F-terminated Si0.5Ge0.5(100)-(2×1) with one F per dimer atom, etch step F2(g) → F (on a further Ge and a further Si) + F (on the site's neighbour Si), with the surface's Ge-Si parted (the first reaction of F2 near the Ge-Si back bond of (*Ge)(*Si)(*SiF)GeF), at a site with one Ge that starts bonded to F at 1.75, Si at 2.40, Si at 2.47 and Ge at 2.44 Å, 1.22 nm² cell; r²SCAN+rVV10 (remark: one random arrangement of the alloy; the saddle may be that of another motion; so low a frequency is only rough); lower bound for the imaginary wavenumber at the transition state 65 cm-1
Zn-for-Ti substitution at the (113) twin interface in TiSi2 with the C54 structure, A = 0.72 nm² per solute, unit cell set with c > b > a; r2SCAN (remark: not checked against measurements; the fracture surfaces are metastable); Rice-Wang embrittlement energy per solute atom, signed negative for embrittlers and positive for cohesion enhancers, solute at its lowest-energy site on either fracture surface -0.92 eV; ΔW_sep (solute at its lowest-energy fracture-surface site) -0.21 J/m²; fracture-surface segregation energy, lowest over the sites of both surfaces, relative to substitutional solute in bulk TiSi2 (negative = attractive) -2.66 eV
amorphous In-Ga-Zn-O (In:Ga:Zn = 1:3:6), O atom (bonded to 1 Ga and 2 Zn; to 1 Ga and 3 Zn without the defect; 2.86 Å from the defect) at an O vacancy with one H 4.0 Å away (charge -1; as H on metal; the missing O was bonded to 2 Ga and 2 Zn; the metals nearest to the vacant site are Ga at 1.3 Å, Zn at 1.8 Å, Zn at 2.0 Å, Zn at 3.1 Å and Ga at 3.6 Å); r2SCAN (remark: not checked against measurements; a learned potential made the glass; metals trap two of the electrons, and in HSE06 such forms are almost never as stable as charge +1; includes a lasting rearrangement of the glass; without the cell's charged background, about 0.2 eV higher per unit of positive charge; with the core hole its sign may differ); O 1s binding energy shift in the initial-state approximation, relative to the O mean in the pristine film -0.83 eV; defect-induced initial-state shift in the O 1s binding energy of the same atom -0.34 eV
fluorinated monoclinic ZrO2(-111) surface with 18.0 F atoms per nm², recoil ejection of F from the surface, F recoil perpendicular to and away from the surface, outermost site, 1 F–Zr surface bond, cell area 1.33 nm², 0 K; r2SCAN; pre-kick F-Zr surface-attachment bond length 1.90 Å; Bader charge on the kicked F atom before the kick -0.64 e; avg. Bader charge (bonded Zr neighbors, pre-kick) 2.77 e